DFT results

Crystal & Space group & Theory & Remark & Result \\
\hline
wolframite-type MnMoO4 & P2/c & r2SCAN+U & without scattering by spins & lattice thermal conductivity along a at 300 K by the Boltzmann equation in r2SCAN+U 4.50 W/(m K); lattice thermal conductivity along b at 300 K by the Boltzmann equation in r2SCAN+U 2.72 W/(m K); lattice thermal conductivity along c at 300 K by the Boltzmann equation in r2SCAN+U 7.06 W/(m K); lattice thermal conductivity in its best direction at 300 K by the Boltzmann equation in r2SCAN+U 7.13 W/(m K); mean lattice thermal conductivity with one isotope of each element at 300 K by the Boltzmann equation in r2SCAN+U 4.80 W/(m K) \\
CaZn3Ti4O12 & Im-3 & r2SCAN+U & - & lattice thermal conductivity along a at 300 K by the Boltzmann equation in r2SCAN+U 3.60 W/(m K); lattice thermal conductivity along b at 300 K by the Boltzmann equation in r2SCAN+U 3.60 W/(m K); lattice thermal conductivity along c at 300 K by the Boltzmann equation in r2SCAN+U 3.60 W/(m K); lattice thermal conductivity in its best direction at 300 K by the Boltzmann equation in r2SCAN+U 3.60 W/(m K); free path beyond which half of the heat is carried at 300 K by the Boltzmann equation in r2SCAN+U 2.3 nm; share of the heat-carrying phonons' scattering that is by four-phonon collisions at 300 K by the Boltzmann equation in r2SCAN+U 11.1 % \\
Sr2MnSbO6 & I4/m & r2SCAN+U & without scattering by spins & lattice thermal conductivity along a at 300 K by the Boltzmann equation in r2SCAN+U 4.69 W/(m K); lattice thermal conductivity along b at 300 K by the Boltzmann equation in r2SCAN+U 4.69 W/(m K); lattice thermal conductivity along c at 300 K by the Boltzmann equation in r2SCAN+U 3.97 W/(m K); lattice thermal conductivity in its best direction at 300 K by the Boltzmann equation in r2SCAN+U 4.69 W/(m K); mean lattice thermal conductivity with one isotope of each element at 300 K by the Boltzmann equation in r2SCAN+U 4.46 W/(m K) \\
MnSc2O4 & Fd-3m & r2SCAN+U & without scattering by spins & lattice thermal conductivity along a at 300 K by the Boltzmann equation in r2SCAN+U 18.00 W/(m K); lattice thermal conductivity along b at 300 K by the Boltzmann equation in r2SCAN+U 18.00 W/(m K); lattice thermal conductivity along c at 300 K by the Boltzmann equation in r2SCAN+U 18.00 W/(m K); lattice thermal conductivity in its best direction at 300 K by the Boltzmann equation in r2SCAN+U 18.00 W/(m K); mean lattice thermal conductivity with one isotope of each element at 300 K by the Boltzmann equation in r2SCAN+U 18.01 W/(m K) \\
triclinic perovskite BiNiO3 & - & r2SCAN+U & without scattering by spins & lattice thermal conductivity along a at 300 K by the Boltzmann equation in r2SCAN+U 3.52 W/(m K); lattice thermal conductivity along b at 300 K by the Boltzmann equation in r2SCAN+U 3.03 W/(m K); lattice thermal conductivity along c at 300 K by the Boltzmann equation in r2SCAN+U 3.04 W/(m K); lattice thermal conductivity in its best direction at 300 K by the Boltzmann equation in r2SCAN+U 3.89 W/(m K); mean lattice thermal conductivity with one isotope of each element at 300 K by the Boltzmann equation in r2SCAN+U 3.22 W/(m K) \\
NaNiIO6 & P312 & r2SCAN+U & - & lattice thermal conductivity along a at 300 K by the Boltzmann equation in r2SCAN+U 18.74 W/(m K); lattice thermal conductivity along b at 300 K by the Boltzmann equation in r2SCAN+U 18.74 W/(m K); lattice thermal conductivity along c at 300 K by the Boltzmann equation in r2SCAN+U 1.59 W/(m K); lattice thermal conductivity in its best direction at 300 K by the Boltzmann equation in r2SCAN+U 18.74 W/(m K); free path beyond which half of the heat is carried at 300 K by the Boltzmann equation in r2SCAN+U 39.2 nm; mean lattice thermal conductivity with one isotope of each element at 300 K by the Boltzmann equation in r2SCAN+U 13.10 W/(m K) \\
NiTeO3 & Pnma & r2SCAN+U & without scattering by spins & lattice thermal conductivity along a at 300 K by the Boltzmann equation in r2SCAN+U 4.46 W/(m K); lattice thermal conductivity along b at 300 K by the Boltzmann equation in r2SCAN+U 4.82 W/(m K); lattice thermal conductivity along c at 300 K by the Boltzmann equation in r2SCAN+U 4.39 W/(m K); lattice thermal conductivity in its best direction at 300 K by the Boltzmann equation in r2SCAN+U 4.82 W/(m K); mean lattice thermal conductivity with one isotope of each element at 300 K by the Boltzmann equation in r2SCAN+U 4.61 W/(m K) \\
monoclinic WO3 & P21/c & r2SCAN+U & - & lattice thermal conductivity along a at 300 K by the Boltzmann equation in r2SCAN+U 10.31 W/(m K); lattice thermal conductivity along b at 300 K by the Boltzmann equation in r2SCAN+U 6.18 W/(m K); lattice thermal conductivity along c at 300 K by the Boltzmann equation in r2SCAN+U 7.66 W/(m K); lattice thermal conductivity in its best direction at 300 K by the Boltzmann equation in r2SCAN+U 10.31 W/(m K); free path beyond which half of the heat is carried at 300 K by the Boltzmann equation in r2SCAN+U 15.4 nm; mean lattice thermal conductivity with one isotope of each element at 300 K by the Boltzmann equation in r2SCAN+U 7.35 W/(m K) \\